Calculated properties

PBEsol, harmonic gives TcO3 (Pm-3m) (at: M) a wavenumber of the lowest vibrational mode at the M point of the Brillouin zone (DFT-PBEsol, negative if imaginary) of -26 cm^-1.